Ac₂Pt₃Si in P6/mmm; PBEsol; volume per atom 23.4 Å^3/atom
MnGa2 in P4/mmm; r²SCAN+rVV10; ΔH_f -0.18 eV atom⁻¹
PbFe₂O₄ in R3̄; r²SCAN+U; ΔH_f -1.49 eV atom⁻¹
CsNaO in R3̄m; vdW-DF3-opt2; net magnetic moment μ 0.00 μB/atom
TlMoCl₆ in P3̄1m; r²SCAN+U+rVV10; calculated electronic band gap 1.61 eV
NaCo₃S₄ in P3̄m1; r2SCAN; largest atomic magnetic moment 2.13 Bohr magnetons; saturation magnetic polarisation J_s 0.00 T; energy change from FM to the most stable non-FM ordering -137.7 meV per magnetic atom
SrLaMnO₄ in I4mm; r²SCAN+U; mass density 6.07 g cm⁻³; decomposition energy ΔE_d (compound minus competing phases) 1 meV per atom; N(E_F) 0.15 per eV per atom
BiAuS₂ in P3₁21; r²SCAN+rVV10; mass density 8.00 g cm⁻³; E_coh 3.38 eV atom⁻¹
ScTi2Co in Cmcm; PBE; ΔH_f -0.18 eV atom⁻¹
Cs2InBSe6 in P1; HSE06; calculated electronic band gap 2.62 eV
LiSc2Pd in Fm-3m; PBE; mass density 4.54 g cm⁻³; decomposition energy ΔE_d (compound minus competing phases) 54 meV per atom; E_coh 3.83 eV atom⁻¹; N(E_F) 1.04 per eV per atom
KCd₂Zn₂Sb₃ in P6₃/mmc; r²SCAN+rVV10; mass density 5.45 g cm⁻³; decomposition energy ΔE_d (compound minus competing phases) 19 meV per atom; E_coh 2.13 eV atom⁻¹
KMo₂O₅ in Cmmm; r²SCAN+U; ΔH_f -2.02 eV atom⁻¹
YAgSe₂ in P2₁2₁2₁; HSE06; calculated minimum direct band gap 2.06 eV
K3Cr4F12 in R-3; r²SCAN+U; net magnetic moment μ 0.79 μB/atom
Cr2Pt4Ge in I4/mmm; PBE; net magnetic moment μ 0.00 μB/atom
Eu3Au2Zn2Sb4 in P-3m1; r²SCAN+rVV10; shear modulus μ 27 GPa; modulus of elasticity 69 GPa
BaLu₂MgO₅ in Pnma; HSE06; ΔH_f -3.21 eV atom⁻¹
vacancy-ordered double perovskite potassium hexachloropalladate; HSE06; calculated electronic band gap 2.15 eV
BaHgIn₃ in I4mm; r2SCAN; mass density 7.69 g cm⁻³; decomposition energy ΔE_d (compound minus competing phases) -8 meV per atom; E_coh 2.45 eV atom⁻¹; N(E_F) 0.38 per eV per atom
Cs3Na3Sb2 in P-4m2; r²SCAN+rVV10; volume per atom 36.0 Å^3/atom
TlAlSBr₂ in Immm; r²SCAN+rVV10; net magnetic moment μ 0.00 μB/atom
TaCoB₂ in Pnma; r2SCAN; ΔH_f -0.61 eV atom⁻¹
1T-iron(II) chloride in P3̄m1; r²SCAN+rVV10; mass density 3.33 g cm⁻³; decomposition energy ΔE_d (compound minus competing phases) -97 meV per atom; E_coh 3.66 eV atom⁻¹; vs expt.: FeCl2 (CdCl2 type, R-3m): density 3.16 g/cm³ (artificial material); FeCl2 (R-3m): cohesive energy 234 kcal/mol (298 K)
LaNi₃B₂ in P6/mmm; PBE; net magnetic moment μ 0.00 μB/atom
TlBiO₂ in P4mm; HSE06; calculated minimum direct band gap 2.58 eV
B2 CoBe; r2SCAN; largest atomic magnetic moment 0.52 Bohr magnetons; saturation magnetic polarisation J_s 0.32 T; magnitude of the spin polarisation of the Fermi-level density of states 64 %
MoSiO5 in Cc; r2SCAN; calculated electronic band gap 2.60 eV
ScZr₃Cl₄ in R3̄m; r²SCAN+D4; mass density 4.18 g cm⁻³; decomposition energy ΔE_d (compound minus competing phases) 15 meV per atom
K₂PdP₂ in Cmcm; r²SCAN+rVV10; mass density 3.41 g cm⁻³; E_coh 3.10 eV atom⁻¹; N(E_F) 0.526 per eV per atom; vs expt.: density 3.142 g/cm³ (K2PdAs2 type, X-ray)
CaMg₂Cu₃As₃ in R3m; HSE06; volume per atom 18.7 Å^3/atom
Na2SrMnV2O8 in P21/c; r2SCAN; calculated minimum direct band gap 1.73 eV